DFT results

## BaSrZr2O6 [I-42m, #121], (100) face, 5.8 Å thick film
PBE0@PBE results
ionisation energy: 6.64 eV

## CaMgP [I4/mmm, #139], (100) face, 8.2 Å thick film
r2SCAN results
ionisation energy: 3.19 eV